Compound, Space group, Case, Functional, Remark, Result, experiment
MgCd6ZnS8, P-42m, at 1 GPa, GGA-PBEsol, -, volume 23.4 Å³ per atom, -
ordered Hg0.8Zn0.2Se, R-3m, -, BEEF-vdW, doubtful: it includes the strain energy of another functional's geometry, formation energy -0.01 eV per atom, -
cotunnite (PbCl2), Pnma, under +2.25% shear between [010] and [100], DSH, -, computed band gap 5.53 eV, "unstrained PbCl2 (orthorhombic, Pnma): band gap = 4.86 eV (5 K, from n=1 and n=2 excitons, assumed hydrogenic, exciton series)"
monoclinic Ag2CO3, -, [100] axis strained uniaxially by -0.75%, r²SCAN, doubtful, hole mass (harmonic mean over directions) 1.138 m_e, -
Ca4Bi4O8IBr3, Cm, -, r²SCAN, -, lattice constant a 11.38 Å; lattice constant b 11.23 Å; lattice constant c 6.982 Å; density 6.056 g/cm³; mean distance to the nearest neighbour 2.482 Å; β of the conventional cell 113.6 °, -
Sr2HgPBi, P21/m, -, HISS, -, computed smallest direct gap 0.378 eV; hole mass (harmonic mean over directions) 0.066 m_e, -
NaCl-type InTe, -, [111] axis strained uniaxially by +2.4%, HSE, -, density of states within about 0.2 eV of the Fermi level 0.441 states/eV per atom; mean Fermi velocity 10.35 10⁵ m/s, -
Sr2IrPt3In4, P-4m2, -, r²SCAN, -, volume 23.0 Å³ per atom, -